1. B19′ PdTi, (010) facet, thickness t = 6.8 Å: r2SCAN meta-GGA D(E) averaged from about 0.2 eV below to about 0.2 eV above E$_{F}$ 1.516 states/eV per atom
2. MgBa$_{2}$SeO$_{6}$ [Fm$\bar{3}$m, cubic], neutral interstitial hydrogen, 40-atom cell, chemical potentials of the pure elements: HSE06 hybrid DFT (remark: doubtful: it includes the strain energy of another functional's geometry) defect formation enthalpy ΔH$_{f}$ 0.45 eV
3. Cd$_{3}$Mg$_{3}$STe$_{5}$ [P3m1, trigonal], mercury on the cadmium site (next to 3 S and 1 Te), 1 out of 12: DD-r²SCANH calculated widest band gap in the vicinity of the Fermi level 1.625 eV, calculated E$_{LUMO}$ − E$_{HOMO}$ 1.625 eV
4. Zn$_{5}$HgSe$_{3}$Te$_{3}$ [Cm, monoclinic], chlorine on the tellurium site (site 2 of 3), 1 out of 9: r2SCAN meta-GGA (remark: doubtful) substitutional energy 0.34 eV